bare β-Ga2O3(010), surface O atom (bonded to Ga, and to Zr of the adsorbate; 1.1 Å above the adsorbate-free surface's top heavy atom) beside reacted ZrCl4 (split into Cl3Zr (on Ga and O) and Cl (on Ga)), coverage 0.73 per nm² / PBEsol ΔSCF on r2SCAN+rVV10 geometries (remark: its lab check passed, but had no case like this; the surface is metastable, as it has a lower form; other products may be lower) / O 1s core-level binding energy (CLBE, from the surface's pre-adsorption vacuum level, aligned to one measured peak) 535.80 eV / O 1s relative binding energy (substrate line set to zero) -0.62 eV
hydroxylated α-Al$_2$O$_3$(0001) (15.3 bridging OH/nm²), surface O atom (bonded to H and 2 Al, and to Al of the adsorbate; donating 2 H bonds to O; 0.1 Å above the adsorbate-free surface's top heavy atom) beside the adsorbed product of the step O-AlEt2* + O3 → O-AlEt(CH2CH2-OOOH)* (earlier: AlEt3 monomer binds at O-H and loses Et as C2H6), coverage = 0.73/nm2 / HSE06 ΔSCF on r2SCAN+rVV10 geometries (remark: its lab check passed, but had no case like this; the product may have lower forms) / O 1s core-level binding energy (CLBE, from the surface's pre-adsorption vacuum level, aligned to one measured peak) 535.80 eV / O 1s relative binding energy (substrate line set to zero) 1.64 eV
amorphous InGaZnO$_4$ surface at a coverage of 6.9 OH per nm², surface O atom (bonded to H and In, and to Al of the adsorbate; 0.7 Å above the adsorbate-free surface's top heavy atom) beside the adsorbed product of the step O-H* + O-AlCl2* → (O)2AlCl* + HCl (earlier: AlCl3 monomer binds at O-H and loses Cl as HCl), coverage = 0.86/nm2 / r2SCAN ΔSCF on r2SCAN+rVV10 geometries (remark: its lab check passed, but had no case like this; one small patch, and a learned potential made the glass; the surface is metastable, as it has a lower form; the product may have lower forms) / O 1s core-level binding energy (CLBE, from the surface's pre-adsorption vacuum level, aligned to one measured peak) 536.72 eV / O 1s relative binding energy (substrate line set to zero) 2.17 eV / O 1s BE shift from the substrate line (initial-state part only) 0.35 eV / relaxation contribution to the O 1s chemical shift with respect to the substrate peak 1.82 eV
(001)-oriented anatase TiO$_2$ after surface hydroxylation (4.7 × 10¹⁴ terminal OH groups/cm²), surface O atom (bonded to 2 Ti, and to Si of the adsorbate; 1.1 Å below the adsorbate-free surface's top heavy atom) beside intact adsorbed trisilylamine, coverage = 0.78/nm2 / r2SCAN ΔSCF on r2SCAN+rVV10 geometries (remark: its lab check passed, but had no case like this; the real surface's full reconstruction is left out) / O 1s core-level binding energy (CLBE, from the surface's pre-adsorption vacuum level, aligned to one measured peak) 536.52 eV / O 1s relative binding energy (substrate line set to zero) 0.87 eV / O 1s BE shift from the substrate line (initial-state part only) 0.15 eV / relaxation contribution to the O 1s chemical shift with respect to the substrate peak 0.72 eV
hydroxylated α-cristobalite SiO$_2$(101) (single silanols, 4.9 OH/nm²), O atom (in C3H9O4Si; bonded to 2 O) of the adsorbed product of the step O-SiMe2(OMe)* + O3 → O-SiMe(OMe)(OOOMe)* (earlier: SiMe2(OMe)2 binds at O-H and loses OMe as MeOH), coverage = 0.61/nm2 / r2SCAN ΔSCF on r2SCAN+rVV10 geometries (remark: its lab check passed, but had no case like this; the product may have lower forms; less sure, as electrons probably drifted into a level that the hole pulls down) / O 1s core-level binding energy (CLBE, from the surface's pre-adsorption vacuum level, aligned to one measured peak) 540.89 eV / O 1s relative binding energy (substrate line set to zero) 2.92 eV / relaxation contribution to the O 1s chemical shift with respect to the substrate peak -0.47 eV
a-HfO$_2$ (6.7 F/nm²), O atom (bonded to H and C, and to Hf of the surface; donating an H bond to F) of intact adsorbed EtOH, coverage = 0.84/nm2 / HSE06 ΔSCF on r2SCAN+rVV10 geometries (remark: its lab check passed, but had no case like this; one small patch, and a learned potential made the glass; the surface is metastable, as it has a lower form; a bond of the surface opens) / O 1s core-level binding energy (CLBE, from the surface's pre-adsorption vacuum level, aligned to one measured peak) 539.28 eV / O 1s relative binding energy (substrate line set to zero) 3.65 eV
Ge(100)-(2×1), with one H on each dimer atom, O atom (in HO3; bonded to 2 O) of reacted O3 (turned into HO3 (with H from the slab, on Ge)), coverage 0.78 per nm² / HSE06 ΔSCF on r2SCAN+rVV10 geometries (remark: other products may be lower; less sure, as electrons probably drifted into a level that the hole pulls down) / O 1s core-level binding energy (CLBE, from the surface's pre-adsorption vacuum level, aligned to one measured peak) 538.81 eV
pristine wurtzite ZnO(10$\bar{1}$0), O atom (bonded to H and C; donating an H bond to O) of intact adsorbed HCOOH, coverage = 0.75/nm2 / r2SCAN ΔSCF on r2SCAN+rVV10 geometries (remark: at best metastable, as a reacted form is lower) / O 1s core-level binding energy (CLBE, from the surface's pre-adsorption vacuum level, aligned to one measured peak) 537.93 eV / O 1s relative binding energy (substrate line set to zero) 2.46 eV / O 1s BE shift from the substrate line (initial-state part only) 1.03 eV / relaxation contribution to the O 1s chemical shift with respect to the substrate peak 1.43 eV
bare (0001) β-Si$_3$N$_4$, O atom (in C5HF6O2; bonded to C, and to Si of the surface; one of 2 alike) of reacted hexafluoroacetylacetone (enol) (split into C5HF6O2 (on N and Si) and H (on N)), coverage = 0.67/nm2 / HSE06 ΔSCF on r2SCAN+rVV10 geometries (remark: its lab check passed, but had no case like this; the surface is metastable, as it has a lower form; other products may be lower) / O 1s core-level binding energy (CLBE, from the surface's pre-adsorption vacuum level, aligned to one measured peak) 537.66 eV
hydroxylated monoclinic ZrO$_2$(001) surface (7.5 bridging OH/nm²), surface O atom (bonded to 2 Zr, and to Si of the adsorbate; level with the adsorbate-free surface's top heavy atom) beside the adsorbed product of the step O-H* + SiMe3(NMe2) → O-SiMe3* + HNMe2, coverage = 0.93/nm2 / r2SCAN ΔSCF on r2SCAN+rVV10 geometries (remark: its lab check passed, but had no case like this; the product may have lower forms) / O 1s core-level binding energy (CLBE, from the surface's pre-adsorption vacuum level, aligned to one measured peak) 535.50 eV / O 1s relative binding energy (substrate line set to zero) 0.48 eV / O 1s BE shift from the substrate line (initial-state part only) -0.22 eV / relaxation contribution to the O 1s chemical shift with respect to the substrate peak 0.70 eV
Ru(0001)-(2×2) with 0.25 ML of O in hcp sites, surface O atom (bonded to 3 Ru, and to Mo of the adsorbate; 0.2 Å above the adsorbate-free surface's top heavy atom) beside intact adsorbed Mo(NtBu)2(NMe2)2, coverage = 0.57/nm2 / RPBE ΔSCF on r2SCAN+rVV10 geometries (remark: its lab check passed, but had no case like this) / BE(O 1s) relative to the Fermi edge with single-line experimental calibration 530.60 eV
hydroxylated hexagonal La$_2$O$_3$(0001) surface at a coverage of 10.0 OH nm⁻², surface O atom (bonded to H and 2 La, and to Al of the adsorbate; 0.2 Å above the adsorbate-free surface's top heavy atom) beside the adsorbed product of the step O-H* + AlCl3 → O-AlCl2* + HCl, coverage = 0.83/nm2 / r2SCAN ΔSCF on r2SCAN+rVV10 geometries (remark: its lab check passed, but had no case like this; one of several forms of this termination; the surface is metastable, as it has a lower form; the product may have lower forms; a little less sure, as it converged slowly) / O 1s core-level binding energy (CLBE, from the surface's pre-adsorption vacuum level, aligned to one measured peak) 535.83 eV
bare Co(0001), O atom (in ClMoO2; bonded to Mo, and to Co of the surface) of the adsorbed product of the step MoO2Cl2 → MoO2Cl* + Cl*, coverage 1.19 per nm² / RPBE ΔSCF on r2SCAN+rVV10 geometries (remark: its lab check passed, but had no case like this; the product may have lower forms) / BE(O 1s) relative to the Fermi edge with single-line experimental calibration 530.06 eV
bare Ir(111) slab, O atom (bonded to 3 Ir of the surface) of the adsorbed product of the step OMe* → O* + CH3* (earlier: OMe is adsorbed alone), coverage = 0.98/nm2 / RPBE ΔSCF on r2SCAN+rVV10 geometries (remark: the product may have lower forms) / BE(O 1s) relative to the Fermi edge with single-line experimental calibration 530.26 eV
bare W(110) slab, O atom (bonded to H and C, and to W of the surface) of intact adsorbed CF3COOH, coverage = 0.88/nm2 / RPBE ΔSCF on r2SCAN+rVV10 geometries (remark: its lab check passed, but had no case like this) / BE(O 1s) relative to the Fermi edge with single-line experimental calibration 533.50 eV
MIM structure with a monoclinic ZrO$_2$(010) dielectric, TiN(001) electrodes and 5.5 × 10¹⁴ cm⁻² of excess O, O atom (bonded to 2 Zr at 1.98 to 2.39 Å and 1 Ti at 1.99 Å; 2.7 Å from the defect's centre; 2.1 Å into the monoclinic ZrO2(010) from the electrode's outer plane) at Cl on N's site (in the electrode's outer plane) in a stack / r2SCAN ΔSCF (remark: atoms' shifts narrowly missed their lab check; one small model of the interface; the oxide's binding energies are probably too high) / O 1s CEBE (zero at E$_F$, scale calibrated to one measured line) 529.76 eV